Q: What does r²SCAN+rVV10 give for a free-standing (010) slab of polar orthorhombic (Pca21) HfO2 with 7 cation layers (polar axis c, bare) (remark: not checked against measurements)?
A: The avg. cation Bader charge, cation layer no. 1 from higher-vacuum-level surface is 2.57 e, the avg. cation Bader charge, cation layer no. 2 from higher-vacuum-level surface is 2.65 e, the avg. cation Bader charge, cation layer no. 3 from higher-vacuum-level surface is 2.66 e, the avg. cation Bader charge, cation layer no. 4 from higher-vacuum-level surface is 2.66 e, the avg. cation Bader charge, cation layer no. 5 from higher-vacuum-level surface is 2.66 e and the avg. cation Bader charge, cation layer no. 6 from higher-vacuum-level surface is 2.64 e.